HSE06+rVV10 on r2SCAN+rVV10 geometries gives In adatom on a free-standing GaS monolayer containing a single top-layer S vacancy (binding site reached from above, in-plane periodic sheet, 63 atoms per cell excluding the adatom) a HOMO level, with the atom-side vacuum level as zero of -5.06 eV and an E_LUMO vs. vacuum level on the side with the atom of -4.09 eV.